First-principles data

Ni₈SnAs₂ (100) surface (P1̄), t_film = 8.2 Å; DFT-PBEsol; density of states within about 0.2 eV of the Fermi level 0.823 states/eV per atom
Sc5GeS4 (I4/m), (110) surface, 11.7 Å film; DFT-r2SCAN; density of states within about 0.2 eV of the Fermi level 0.499 states/eV per atom
AuAg₃ (010) surface (Cmcm), t_film = 9.9 Å; rMS-RPBEl (remark: doubtful); density of states within about 0.2 eV of the Fermi level 0.302 states/eV per atom
Mg2ScPd2 (P-3m1), (11-20) surface, 9.0 Å film; rev-vdW-DF2; density of states within about 0.2 eV of the Fermi level 0.581 states/eV per atom
LaAg₂Sn₂ (100) surface (I4/mmm), t_film = 6.8 Å; HSE12 (remark: doubtful); density of states within about 0.2 eV of the Fermi level 0.319 states/eV per atom
NbRu₃Ge₂ (P4/mmm); r2SCAN+D3(BJ)+SOC; density of states within about 0.2 eV of the Fermi level 0.541 states/eV per atom
Zr6AlO (R-3), (11-20) surface, 12.5 Å film; DFT-PBEsol; density of states within about 0.2 eV of the Fermi level 1.084 states/eV per atom
HfAuIn (001) surface (Cmcm), t_film = 8.4 Å; DFT-HSE06; density of states within about 0.2 eV of the Fermi level 0.311 states/eV per atom
TbPtP (P-6m2); DFT-HSE06; density of states within about 0.2 eV of the Fermi level 0.245 states/eV per atom; spin polarisation near the Fermi level -0.64 %; largest spin moment on one atom 6.089 μB
ZrAgAl (P6₃/mmc); DFT (LDA); density of states within about 0.2 eV of the Fermi level 0.910 states/eV per atom
Nb₃MoRu₂, (010) film, ≈13-Å-thick layer, film plane {110} in the underlying cubic frame; HISS; density of states within about 0.2 eV of the Fermi level 0.477 states/eV per atom
V₄Mo, (0001) film, ≈9-Å-thick layer, film plane {111} in the underlying cubic frame, outermost V exchanged for Ta; DFT-PBEsol; density of states within about 0.2 eV of the Fermi level 1.520 states/eV per atom
Mn₄AuC₂As (112̄0) surface (P6̄m2), t_film = 5.9 Å; DFT-PBEsol; density of states within about 0.2 eV of the Fermi level 0.573 states/eV per atom; spin polarisation near the Fermi level -30.49 %; largest spin moment on one atom 2.583 μB
Ta₄CN (C2/m); DFT-PBEsol; density of states within about 0.2 eV of the Fermi level 0.377 states/eV per atom; shear modulus (Hill average) 145.4 GPa; Young's modulus (Hill average) 372.2 GPa; Poisson's ratio (Hill average) 0.280; longitudinal speed of sound in a polycrystal 5.539 km/s; transverse speed of sound in a polycrystal 3.064 km/s
Ta₅Cr (100) surface (C2/m), t_film = 9.7 Å; DFT-PBEsol; density of states within about 0.2 eV of the Fermi level 1.168 states/eV per atom
RuRhNi2 (I-4m2), (100) surface, 3.6 Å film; HSE12s; density of states within about 0.2 eV of the Fermi level 0.746 states/eV per atom